{"compound": "orthorhombic CoSiV", "space_group": "Pnma", "system": "+1% (001) biaxial strain", "method": "PET-OMAD-S (machine-learned potential)", "strain energy E_s [meV per atom]": 2.732, "half-trace of the in-plane stress tensor (compression negative) [GPa]": 3.705}
{"compound": "orthorhombic SiO2 (silica)", "space_group": "C222_1", "system": "-4.5% (100) biaxial strain", "method": "PBEsol", "remark": "doubtful", "harmonic mean of the directional hole effective masses [m0]": 2.390}
{"compound": "trigonal Ge2Te5V2", "space_group": "P-3m1", "method": "LDA", "total magnetic moment per atom [μ_B/atom]": 0.5}
{"compound": "RuSi2", "space_group": "Fm-3m", "system": "on the lattice of NiSi2", "method": "PW91", "theoretical energy gap [eV]": 0.0}